* SnBeSeTe (P63mc): DFT (PBEsol) (remark: doubtful: it includes the strain energy of another functional's geometry) formation energy -0.29 eV/atom
* Ta2NbOs3Rh6 (C2/m, monoclinic): HSE06 hybrid DFT formation energy -0.54 eV/atom
* ZrPd2Au (I4/mmm, tetragonal): PET-OMat-S (machine-learned potential) formation energy -0.74 eV/atom
* Li2AlH5 (P4/mmm, tetragonal): vdW-DF3-opt1 formation energy -0.17 eV/atom
* IrGa2 (Fm-3m): PET-OMAD-S (machine-learned potential) formation energy -0.32 eV/atom
* Ga4Al2As5Sb (P3m1, trigonal): PET-MAD-S 1.6 (machine-learned potential) formation energy -0.41 eV/atom
* Au2SbTe (Amm2, orthorhombic): r2SCAN meta-GGA formation energy 0.01 eV/atom
* TaAu2 (P6/mmm, hexagonal): SCAN formation energy -0.14 eV/atom